Simulation summary

Sb4SeTe5 (Cm); HSE06@PBE (remark: doubtful: the step to a band edge, which was taken from another method's bands, may not hold here); theoretical direct band gap: 0.379 eV